DFT results

| compound | symmetry | theory | result |
|---|---|---|---|
| HfNb2C3 | P-3m1 | PBEsol | theoretical density 9.73 g/cm3; total DOS at the Fermi energy 0.28 per eV per atom |
| Si2N2IBr | C2 | r2SCAN+rVV10 | theoretical density 3.99 g/cm3; energy relative to the most stable decomposition products 40 meV/atom; atomisation energy per atom 4.70 eV per atom |
| TlOCN | Ima2 | HSE06 | calculated minimum direct energy gap 3.45 eV |
| TlScOF2 | P4/mmm | an optimally tuned hybrid with spin-orbit coupling | calculated energy band gap 3.48 eV |